First-principles data

## melt-quenched amorphous InGaZnO4 (quench rate 3 K/ps), O atom (bonded to 3 Ga; 3.00 Å from the defect) at an O vacancy holding one H (charge -1; as H on metal; the missing O was bonded to 3 In; nearest metals In at 1.6 Å, In at 2.1 Å, In at 2.2 Å, Ga at 2.9 Å and Ga at 3.5 Å)
LAK on r2SCAN geometries results
remark: such values missed their lab check; a learned potential made the glass; metals trap two of the electrons, and in HSE06 such forms are almost never as stable as charge +1
quadrupole coupling C_Q of ¹⁷O: 4.88 MHz